| crystal | space group | case | theory | result |
|---|---|---|---|---|
| Li3Nb6O11 | P-3m1 | - | r2SCAN meta-GGA | mean Bader basin volume (Li) 3.2 Å³; mean Bader basin volume (Nb) 11.5 Å³; mean Bader basin volume (O) 14.0 Å³ |
| TiSnO4 | Cmmm | 119Sn Mössbauer spectrum | r2SCAN meta-GGA | isomer shift against CaSnO3 or SnO2 (Sn) 0.08 mm/s; quadrupole splitting (Sn) 0.46 mm/s; field gradient Vzz (Sn) -5.36 ×10²¹ V/m²; field gradient's asymmetry (Sn) 0.45 |
| fcc Pr | - | - | r2SCAN meta-GGA | elastic constant (C11) 42.5 GPa; elastic constant (C12) 26.5 GPa; elastic constant (C44) 22.2 GPa |
| TlHg3As2Cl3 | Pbcm | - | r²SCAN+rVV10 shifted to the HSE06 gap | computed onset above band gap 0.33 eV; onset of direct absorption at 10 per μm 2.81 eV; direct absorption at 589 nm 0.47 per μm; efficiency of an ideal solar cell 0.5 μm thick by direct absorption 15.6 % |
| TlS2AtO8 | C2/m | - | HSE06 hybrid DFT | computed least direct gap 3.98 eV; computed band gap with spin-orbit coupling 3.86 eV; computed least direct gap with spin-orbit coupling 3.89 eV |
| RbSc5Te8 | C2/m | - | r²SCAN+rVV10 | gap slope with pressure -86.7 meV/GPa; computed gap slope with log volume 2.97 eV; computed least direct gap slope with log volume 2.35 eV; hydrostatic bulk modulus 34.3 GPa |
| K2ZrF6 | C2/c | - | r2SCAN meta-GGA | electron mass (along c) 3.2 m_e |
| DyCuSn | P63mc | - | r2SCAN meta-GGA | interband ε2 (0.5 eV) 1.3; interband ε2 (0.75 eV) 2.0; interband ε2 (1 eV) 20; interband ε2 (1.25 eV) 17; interband ε2 (1.5 eV) 16; interband ε2 (2 eV) 35 |